[r²SCAN] amorphous InGaZnO4 of low density (5.53 g/cm³), O atom (bonded to 2 Ga and 1 Zn; 3.41 Å from the defect) at an O vacancy holding one H (charge -1; as H on metal; the missing O was bonded to 1 In, 2 Ga and 1 Zn; nearest metals Ga at 1.8 Å, In at 2.5 Å, Ga at 2.5 Å, Zn at 2.7 Å and Zn at 2.9 Å) (remark: not checked against measurements; a learned potential made the glass; it may ionize in a larger cell; metals trap two of the electrons, and in HSE06 such forms are almost never as stable as charge +1; includes a lasting rearrangement of the glass; without the cell's charged background, about 0.2 eV higher per unit of positive charge; with the core hole its sign may differ): O 1s binding energy shift without final-state effects, relative to the O average in the defect-free film = -0.62 eV, O 1s BE shift (initial state only, same atom, defective minus pristine) = -0.62 eV
[r²SCAN] amorphous In-Ga-Zn oxide (In:Ga:Zn = 1:3:6), O atom (bonded to 2 In and 1 Zn; 3.27 Å from the defect) at an O vacancy holding two H (charge 0; as two H on metals; the missing O was bonded to 1 In, 1 Ga and 1 Zn; nearest metals Ga at 2.2 Å, Zn at 2.2 Å, In at 2.3 Å, Zn at 3.3 Å and Zn at 3.5 Å) (remark: not checked against measurements; a learned potential made the glass; with the core hole its sign may differ): O 1s binding energy shift without final-state effects, relative to the O average in the defect-free film = -0.50 eV, O 1s BE shift (initial state only, same atom, defective minus pristine) = -0.06 eV
[r²SCAN] In-Ga-Zn oxide (amorphous, 10:1:1 metal atomic ratio), O atom (of a hydroxyl; neighbours In at 2.20 Å (which has 5 O), In at 2.22 Å (6 O), In at 2.25 Å (5 O); H at 0.971 Å; 0.97 Å from the defect) at interstitial H (charge -1; as a hydroxyl; nearest metals In at 2.4 Å, In at 2.5 Å, In at 2.5 Å, In at 2.6 Å and In at 3.1 Å) (remark: not checked against measurements; a learned potential made the glass; it may ionize in a larger cell; metals trap two of the electrons, and in HSE06 such forms are almost never as stable as charge +1; includes a lasting rearrangement of the glass; without the cell's charged background, about 0.2 eV higher per unit of positive charge; with the core hole its sign may differ): O 1s binding energy shift without final-state effects, relative to the O average in the defect-free film = 1.48 eV, O 1s BE shift (initial state only, same atom, defective minus pristine) = 1.74 eV
[r²SCAN] In-Ga-Zn oxide (amorphous, 2:1:2 metal atomic ratio), O atom (of a hydroxyl; neighbours Zn at 1.91 Å (which has 4 O), Zn at 2.03 Å (4 O), In at 2.28 Å (6 O); H at 1.017 Å; 1.02 Å from the defect) at interstitial H (charge -1; as a hydroxyl; nearest metals Zn at 2.4 Å, In at 2.5 Å, Zn at 2.7 Å, Zn at 2.7 Å and In at 2.9 Å) (remark: not checked against measurements; a learned potential made the glass; metals trap two of the electrons, and in HSE06 such forms are almost never as stable as charge +1; includes a lasting rearrangement of the glass; without the cell's charged background, about 0.2 eV higher per unit of positive charge; with the core hole its sign may differ): O 1s binding energy shift without final-state effects, relative to the O average in the defect-free film = 1.00 eV, O 1s BE shift (initial state only, same atom, defective minus pristine) = 1.12 eV
[r²SCAN] amorphous In-Ga-Zn oxide (In:Ga:Zn = 3:1:2), O atom (bonded to 2 In and 2 Zn; 3.62 Å from the defect) at an O vacancy (charge 0; the missing O was bonded to 2 In, 1 Ga and 1 Zn; nearest metals In at 1.5 Å, In at 1.7 Å, Ga at 2.3 Å, Zn at 2.9 Å and Ga at 3.4 Å) (remark: not checked against measurements; a learned potential made the glass; includes a lasting rearrangement of the glass; with the core hole its sign may differ): O 1s binding energy shift without final-state effects, relative to the O average in the defect-free film = 0.22 eV, O 1s BE shift (initial state only, same atom, defective minus pristine) = -0.16 eV
[r²SCAN] amorphous In-Zn-O with In:Zn = 1:1, O atom (bonded to 4 Zn; 2.60 Å from the defect) at an O vacancy holding two H (charge 0; as two H on metals; the missing O was bonded to 3 In and 1 Zn; nearest metals Zn at 1.9 Å, In at 2.1 Å, In at 2.2 Å, In at 2.7 Å and Zn at 3.2 Å) (remark: not checked against measurements; a learned potential made the glass; with the core hole its sign may differ): O 1s binding energy shift without final-state effects, relative to the O average in the defect-free film = -0.18 eV, O 1s BE shift (initial state only, same atom, defective minus pristine) = 0.06 eV
[r²SCAN] amorphous In-Ga-O with In:Ga = 1:1, O atom (bonded to 2 In and 1 Ga; 3.87 Å from the defect) at interstitial H (charge -1; as a hydroxyl; nearest metals In at 2.6 Å, In at 2.7 Å, Ga at 2.8 Å, In at 2.8 Å and In at 3.0 Å) (remark: not checked against measurements; a learned potential made the glass; the structure isn't a minimum in HSE06; metals trap two of the electrons, and in HSE06 such forms are almost never as stable as charge +1; includes a lasting rearrangement of the glass; without the cell's charged background, about 0.2 eV higher per unit of positive charge; with the core hole its sign may differ): O 1s binding energy shift without final-state effects, relative to the O average in the defect-free film = -0.63 eV, O 1s BE shift (initial state only, same atom, defective minus pristine) = 0.07 eV
[r²SCAN] In-Ga-Zn oxide (amorphous, 3:1:1 metal atomic ratio), O atom (neighbours In at 2.04 Å (which has 5 O), In at 2.08 Å (5 O), In at 2.11 Å (5 O); 2.85 Å from the defect) at an O vacancy holding one H (charge -1; as H on metal; the missing O was bonded to 2 In and 1 Zn; nearest metals In at 1.6 Å, In at 2.1 Å, In at 2.2 Å, Zn at 2.6 Å and Zn at 3.1 Å) (remark: not checked against measurements; a learned potential made the glass; it may ionize in a larger cell; metals trap two of the electrons, and in HSE06 such forms are almost never as stable as charge +1; without the cell's charged background, about 0.2 eV higher per unit of positive charge; with the core hole its sign may differ): O 1s binding energy shift without final-state effects, relative to the O average in the defect-free film = -0.15 eV, O 1s BE shift (initial state only, same atom, defective minus pristine) = -0.35 eV
[r²SCAN] Ga2O3 in the amorphous phase, O atom (bonded to 3 Ga; 2.91 Å from the defect) at an O vacancy (charge +2; the missing O was bonded to 3 Ga; nearest metals Ga at 1.7 Å, Ga at 2.0 Å, Ga at 2.0 Å, Ga at 3.0 Å and Ga at 3.5 Å) (remark: not checked against measurements; a learned potential made the glass; includes a lasting rearrangement of the glass; without the cell's charged background, about 0.2 eV higher per unit of positive charge; with the core hole its sign may differ): O 1s binding energy shift without final-state effects, relative to the O average in the defect-free film = 0.20 eV, O 1s BE shift (initial state only, same atom, defective minus pristine) = 0.15 eV
[r²SCAN] In-Ga-Zn oxide (amorphous, 1:3:2 metal atomic ratio), O atom (bonded to 1 In, 1 Ga and 1 Zn; 2.95 Å from the defect) at an O vacancy (charge 0; the missing O was bonded to 2 In and 1 Ga; nearest metals In at 1.6 Å, Ga at 1.9 Å, In at 2.0 Å, Ga at 3.2 Å and Ga at 3.2 Å) (remark: not checked against measurements; a learned potential made the glass; with the core hole its sign may differ): O 1s binding energy shift without final-state effects, relative to the O average in the defect-free film = -0.34 eV, O 1s BE shift (initial state only, same atom, defective minus pristine) = 0.03 eV
[r²SCAN] amorphous In-Ga-Zn oxide (In:Ga:Zn = 2:1:1), O atom (bonded to 2 In and 2 Zn; 3.80 Å from the defect) at an O vacancy (charge +2; the missing O was bonded to 2 Ga and 1 Zn; nearest metals Zn at 2.0 Å, Ga at 2.2 Å, Ga at 2.3 Å, Ga at 2.5 Å and Ga at 3.3 Å) (remark: not checked against measurements; a learned potential made the glass; without the cell's charged background, about 0.2 eV higher per unit of positive charge; with the core hole its sign may differ): O 1s binding energy shift without final-state effects, relative to the O average in the defect-free film = 0.22 eV, O 1s BE shift (initial state only, same atom, defective minus pristine) = 0.00 eV
[r²SCAN] amorphous Ga-Zn oxide (Ga:Zn = 1:5), O atom (bonded to 1 Ga and 3 Zn; 3.06 Å from the defect) at an O vacancy (charge +2; the missing O was bonded to 4 Zn; nearest metals Zn at 2.1 Å, Zn at 2.3 Å, Zn at 2.3 Å, Zn at 2.4 Å and Zn at 2.9 Å) (remark: not checked against measurements; a learned potential made the glass; without the cell's charged background, about 0.2 eV higher per unit of positive charge; with the core hole its sign may differ): O 1s binding energy shift without final-state effects, relative to the O average in the defect-free film = 0.76 eV, O 1s BE shift (initial state only, same atom, defective minus pristine) = 0.27 eV